Q: What does r2SCAN meta-GGA give for a Si dangling bond (backed by two C and one N) with added H near the interface of nitrided SiO2 on 4H-SiC(11-20) (0.7 Å into the 4H-SiC from interface 1) (remark: one site in one model; this method missed its lab check)?
A: The Si–H bond length in charge state 0 is 1.479 Å, the ωe of the Si-H stretch, charge state 0 is 2238 1/cm, the anharmonic Si–H stretch-mode frequency at charge state 0 is 2173 1/cm, the harmonic Si–D stretching frequency, charge state 0 is 1610 1/cm and the anharmonic Si-D stretch wavenumber at charge state 0 is 1576 1/cm.

Q: What does r2SCAN meta-GGA give for a regular Si-Si bond with added H and Cl near the interface of SiO2 on Si(001) (model 2) (1.9 angstroms inside the silicon from interface 1) (remark: one site in one model; this method missed its lab check)?
A: The Si–H bond length in charge state 0 is 1.465 Å, the ωe of the Si-H stretch, charge state 0 is 2353 1/cm, the anharmonic Si–H stretch-mode frequency at charge state 0 is 2303 1/cm, the harmonic Si–D stretching frequency, charge state 0 is 1693 1/cm and the anharmonic Si-D stretch wavenumber at charge state 0 is 1667 1/cm.

Q: What does r2SCAN meta-GGA give for a Si dangling bond (backed by three O) with added H near the interface of nitrided SiO2 on Si0.75Ge0.25(110) strained to Si (6.1 Å into the amorphous SiO2 from interface 1) (remark: one site in one model; this method missed its lab check)?
A: The Si–H bond length in charge state 0 is 1.468 Å, the ωe of the Si-H stretch, charge state 0 is 2294 1/cm, the anharmonic Si–H stretch-mode frequency at charge state 0 is 2228 1/cm, the harmonic Si–D stretching frequency, charge state 0 is 1651 1/cm and the anharmonic Si-D stretch wavenumber at charge state 0 is 1616 1/cm.

Q: What does r2SCAN meta-GGA give for a Si dangling bond (backed by three Si) with added H near the interface of HfO2/SiO2 on Si(001) (model 2) (0.8 Å beneath the top (001) surface of Si in contact with SiO2, interface 1) (remark: one site in one model; this method missed its lab check)?
A: The Si–H bond length in charge state 0 is 1.492 Å, the ωe of the Si-H stretch, charge state 0 is 2162 1/cm, the anharmonic Si–H stretch-mode frequency at charge state 0 is 2092 1/cm, the harmonic Si–D stretching frequency, charge state 0 is 1556 1/cm and the anharmonic Si-D stretch wavenumber at charge state 0 is 1519 1/cm.